DFT results

amorphous In-Ga-Zn oxide (In:Ga:Zn = 1:1:2), In atom (bonded to 6 O at 2.13 to 2.29 Å), defect-free, quenched sample 8 / LAK on r²SCAN geometries (remark: such values missed their lab check, which had only other elements; a learned potential made the glass) / quadrupole coupling C_Q of ¹¹⁵In 137 MHz
In-Ga-Zn oxide (amorphous, 1:2:1 metal atomic ratio), In atom (bonded to 6 O; 3.07 Å from the defect) at an O vacancy with one H 3.5 Å away (charge -1; as H on metal; the missing O was bonded to 1 In and 2 Ga; the metals nearest to the vacant site are In at 1.5 Å, Ga at 1.7 Å, In at 2.6 Å, Ga at 2.9 Å and Ga at 3.2 Å) / LAK on r²SCAN geometries (remark: such values missed their lab check, which had only other elements; a learned potential made the glass; metals trap two of the electrons, and in HSE06 such forms are almost never as stable as charge +1) / quadrupole coupling C_Q of ¹¹⁵In 216 MHz
amorphous In-Ga oxide (In:Ga = 2:1), In atom (bonded to 6 O; 2.71 Å from the defect) at interstitial H (charge -1; as a hydroxyl; nearest metals In at 2.5 Å, In at 2.7 Å, In at 2.7 Å, In at 2.7 Å and In at 2.8 Å) / HSE06 on r²SCAN geometries (remark: such values missed their lab check, which had only other elements; a learned potential made the glass; metals trap two of the electrons, and in HSE06 such forms are almost never as stable as charge +1; includes a lasting rearrangement of the glass) / quadrupole coupling C_Q of ¹¹⁵In -184 MHz
In-Ga-Zn oxide (amorphous, 2:3:1 metal atomic ratio), In atom (bonded to 7 O; to 6 O without the defect; 3.33 Å from the defect) at an O vacancy with one H 6.0 Å away (charge -1; as H on metal; the missing O was bonded to 1 In and 2 Ga; the metals nearest to the vacant site are In at 2.0 Å, Zn at 2.3 Å, Ga at 2.5 Å, Ga at 3.0 Å and In at 3.1 Å) / DFT (r2SCAN) (remark: such values missed their lab check, which had only other elements; a learned potential made the glass; it may ionize in a larger cell; metals trap two of the electrons, and in HSE06 such forms are almost never as stable as charge +1) / quadrupole coupling C_Q of ¹¹⁵In 203 MHz / field-gradient asymmetry η 0.59
In-Ga-Zn oxide (amorphous, 4:1:1 metal atomic ratio), In atom (bonded to 6 O; 2.87 Å from the defect) at interstitial H (charge +1; as a hydroxyl; nearest metals In at 2.7 Å, Zn at 2.7 Å, Zn at 2.8 Å, In at 2.8 Å and In at 2.9 Å) / HSE06 on r²SCAN geometries (remark: such values missed their lab check, which had only other elements; a learned potential made the glass) / quadrupole coupling C_Q of ¹¹⁵In 278 MHz
indium gallium oxide (amorphous, 1 In per 2 Ga), In atom (bonded to 6 O at 2.10 to 2.36 Å), no defects, quench #6 / LAK on r²SCAN geometries (remark: such values missed their lab check, which had only other elements; a learned potential made the glass) / quadrupole coupling C_Q of ¹¹⁵In 269 MHz
amorphous InGaZnO4 (cooled at 3 K/ps), In atom (bonded to 5 O; 3.36 Å from the defect) at interstitial H (charge +1; as a hydroxyl; nearest metals Ga at 2.4 Å, Zn at 2.5 Å, In at 2.6 Å, In at 3.1 Å and Zn at 3.1 Å) / LAK on r²SCAN geometries (remark: such values missed their lab check, which had only other elements; a learned potential made the glass) / quadrupole coupling C_Q of ¹¹⁵In 211 MHz
indium zinc oxide (amorphous, 2 In per 1 Zn), In atom (bonded to 6 O at 2.04 to 2.39 Å), no defects, quench #3 / LAK on r²SCAN geometries (remark: such values missed their lab check, which had only other elements; a learned potential made the glass) / quadrupole coupling C_Q of ¹¹⁵In -225 MHz
amorphous In-Ga-Zn oxide (In:Ga:Zn = 3:2:1), In atom (bonded to 5 O; 3.00 Å from the defect) at interstitial H (charge -1; as H on metal; nearest metals Ga at 1.6 Å, Ga at 2.9 Å, In at 3.0 Å, Zn at 3.5 Å and Ga at 3.5 Å) / HSE06 on r²SCAN geometries (remark: such values missed their lab check, which had only other elements; a learned potential made the glass; usually not the lowest form at this charge; the sign means little, as η is near 1) / quadrupole coupling C_Q of ¹¹⁵In -218 MHz
indium gallium oxide (amorphous, 1 In per 1 Ga), In atom (bonded to 6 O; 3.82 Å from the defect) at an O vacancy (charge +2; the missing O was bonded to 3 In and 1 Ga; nearest metals In at 2.3 Å, Ga at 2.4 Å, In at 2.6 Å, In at 2.8 Å and In at 3.8 Å) / HSE06 on r²SCAN geometries (remark: such values missed their lab check, which had only other elements; a learned potential made the glass) / quadrupole coupling C_Q of ¹¹⁵In -82 MHz
In-Ga-Zn oxide (amorphous, 2:1:3 metal atomic ratio), In atom (bonded to 5 O at 2.03 to 2.23 Å), no defects, quench #6 / r²SCAN with semicore states (remark: such values missed their lab check, which had only other elements; a learned potential made the glass) / quadrupole coupling C_Q of ¹¹⁵In -189 MHz
indium gallium oxide (amorphous, 3 In per 1 Ga), In atom (bonded to 6 O; 3.62 Å from the defect) at an O vacancy with one H 3.6 Å away (charge -1; as H on metal; the missing O was bonded to 3 In and 1 Ga; the metals nearest to the vacant site are Ga at 1.3 Å, In at 1.7 Å, In at 2.6 Å, In at 2.6 Å and In at 3.7 Å) / LAK on r²SCAN geometries (remark: such values missed their lab check, which had only other elements; a learned potential made the glass; metals trap two of the electrons, and in HSE06 such forms are almost never as stable as charge +1) / quadrupole coupling C_Q of ¹¹⁵In -121 MHz
In-Ga-Zn oxide (amorphous, 1:4:1 metal atomic ratio), In atom (bonded to 5 O at 2.11 to 2.23 Å), no defects, quench #4 / LAK on r²SCAN geometries (remark: such values missed their lab check, which had only other elements; a learned potential made the glass) / quadrupole coupling C_Q of ¹¹⁵In -147 MHz
amorphous In-Zn oxide (In:Zn = 5:1), In atom (bonded to 5 O; 3.89 Å from the defect) at an O vacancy (charge +2; the missing O was bonded to 3 In; nearest metals In at 2.3 Å, In at 2.5 Å, In at 3.2 Å, In at 3.6 Å and In at 3.7 Å) / LAK on r²SCAN geometries (remark: such values missed their lab check, which had only other elements; a learned potential made the glass; includes a lasting rearrangement of the glass) / quadrupole coupling C_Q of ¹¹⁵In 195 MHz
In-Ga-Zn oxide (amorphous, 3:1:1 metal atomic ratio), In atom (bonded to 5 O; 3.92 Å from the defect) at interstitial H (charge +1; as a hydroxyl; nearest metals Zn at 2.4 Å, In at 2.6 Å, In at 2.7 Å, In at 2.8 Å and In at 3.4 Å) / DFT (r2SCAN) (remark: such values missed their lab check, which had only other elements; a learned potential made the glass) / quadrupole coupling C_Q of ¹¹⁵In 280 MHz / field-gradient asymmetry η 0.34
In-Ga-Zn oxide (amorphous, 2:1:2 metal atomic ratio), In atom (bonded to 6 O; 4.00 Å from the defect) at an O vacancy (charge 0; the missing O was bonded to 1 In, 1 Ga and 1 Zn; nearest metals Ga at 1.7 Å, Zn at 1.8 Å, Zn at 2.6 Å, In at 2.9 Å and Ga at 3.7 Å) / HSE06 on r²SCAN geometries (remark: such values missed their lab check, which had only other elements; a learned potential made the glass) / quadrupole coupling C_Q of ¹¹⁵In -181 MHz